RPBE on r2SCAN geometries gives an Bi atom occupying an Mo site in amorphous Mo2C (averaged over sites) (remark: not checked against measurements; a learned potential made the glass; some hops differ from the host atom's; sites were chosen for an easy hop of the host's atom) an energy gained on bringing a Mo vacancy from far away to a neighbouring site of 0.94 eV. RPBE on r2SCAN geometries gives K on Mo's site in amorphous MoN (mean over sites) (remark: not checked against measurements; a learned potential made the glass; only 1 site gave a value; sites were chosen for an easy hop of the host's atom) an energy gained on bringing a Mo vacancy from far away to a neighbouring site of 1.75 eV. RPBE on r2SCAN geometries predicts that Re on Mo's site in amorphous MoN (mean over sites) (remark: not checked against measurements; a learned potential made the glass; only 1 site gave a value; sites were chosen for an easy hop of the host's atom) has an energy gained on bringing a Mo vacancy from far away to a neighbouring site of 0.27 eV and an E_a(vacancy hop) − E_a(Mo self-hop), from barrier difference minus vacancy binding of -0.08 eV. r2SCAN gives an W atom occupying an Mo site in amorphous Mo2C (averaged over sites) (remark: not checked against measurements; a learned potential made the glass; sites were chosen for an easy hop of the host's atom) an energy gained on bringing a Mo vacancy from far away to a neighbouring site of -0.03 eV, an energy barrier for hopping into an adjacent Mo vacancy of 1.04 eV and an E_a(vacancy hop) − E_a(Mo self-hop), from barrier difference minus vacancy binding of 0.21 eV.